Computed values

According to DFT (LDA), t-phase Hf<sub>0.5</sub>Zr<sub>0.5</sub>O<sub>2</sub> (space group P42/nmc) with 6.25 cation% Ce (film constrained in plane to the (001) net of the polar phase, biaxially strained by -3%, own lowest-energy orientation, alloy modeled by one Hf<sub>15</sub>Zr<sub>15</sub>Ce<sub>2</sub>O<sub>64</sub> SQS) (remark: the same calculation in r2SCAN+rVV10 missed its lab check) has a relative energy with respect to the ferroelectric Pca2_1 film of -14.1 meV per formula unit.
According to DFT-r2SCAN, antipolar orthorhombic (Pbca) ZrO2 with Ce on 6.25% of the cation sites (clamped to the polar phase's (001) plane at -3% biaxial strain, in its own lowest orientation, one quasi-random Zr30Ce2O64 cell) (remark: not checked against measurements) has a relative energy with respect to the ferroelectric Pca2_1 film of -76.0 meV per formula unit.
At the HSE06 on r²SCAN+rVV10 geometries level, monoclinic (P21/c) Hf0.5Zr0.5O2 with Ti on 6.25% of the cation sites (clamped to the polar phase's (111) plane at 0% biaxial strain, in its own lowest orientation, one quasi-random Hf15Zr15Ti2O64 cell) (remark: not checked against measurements; the monoclinic phase is strongly distorted) shows a relative energy with respect to the ferroelectric Pca2_1 film of -5.9 meV per formula unit.
At the HSE06 on r²SCAN+rVV10 geometries level, monoclinic (P21/c) ZrO2 with Gd on 6.25% of the cation sites and compensating vacancies on 1.56% of the O sites (clamped to the polar phase's (111) plane at +1% biaxial strain, in its own lowest orientation, one quasi-random Zr30Gd2O63 cell) (remark: not checked against measurements) shows a relative energy with respect to the ferroelectric Pca2_1 film of 36.4 meV per formula unit.
According to DFT-r2SCAN, vacancy-compensated Sc-doped Hf<sub>0.5</sub>Zr<sub>0.5</sub>O<sub>2</sub> in the antipolar Pbca structure, 6.25% Sc on cation sites, 1.56% V_O on O sites (film constrained in plane to the (111) net of the polar phase, biaxially strained by -2%, own lowest-energy orientation, alloy modeled by one Hf<sub>15</sub>Zr<sub>15</sub>Sc<sub>2</sub>O<sub>63</sub> SQS) (remark: not checked against measurements) has a relative energy with respect to the ferroelectric Pca2_1 film of -14.9 meV per formula unit.
At the DFT-r2SCAN level, Al-substituted m-phase HfO<sub>2</sub> (P21/c) with an Al cation fraction of 6.25% and a compensating O-vacancy fraction of 1.56% (film constrained in plane to the (111) net of the polar phase, biaxially strained by -1%, own lowest-energy orientation, alloy modeled by one Hf<sub>30</sub>Al<sub>2</sub>O<sub>63</sub> SQS) (remark: not checked against measurements; the monoclinic phase is strongly distorted) shows a relative energy with respect to the ferroelectric Pca2_1 film of -15.3 meV per formula unit.
According to r²SCAN+rVV10, HfO<sub>2</sub>:Ti (6.25 cat%) in the monoclinic P21/c phase (film constrained in plane to the (111) net of the polar phase, biaxially strained by 0%, own lowest-energy orientation, alloy modeled by one Hf<sub>30</sub>Ti<sub>2</sub>O<sub>64</sub> SQS) (remark: not checked against measurements; the monoclinic phase is strongly distorted) has a relative energy with respect to the ferroelectric Pca2_1 film of 29.6 meV per formula unit.
At the DFT (LDA) level, Ca-doped, O-deficient tetragonal HfO<sub>2</sub> (P42/nmc) with Ca on 3.12% of cation sites and compensating vacancies on 1.56% of O sites (film constrained in plane to the (111) net of the polar phase, biaxially strained by +1%, own lowest-energy orientation, alloy modeled by one Hf<sub>31</sub>CaO<sub>63</sub> SQS) (remark: the same calculation in r2SCAN+rVV10 missed its lab check; the tetragonal cell is distorted, and is tetragonal only on average) shows a relative energy with respect to the ferroelectric Pca2_1 film of 37.0 meV per formula unit.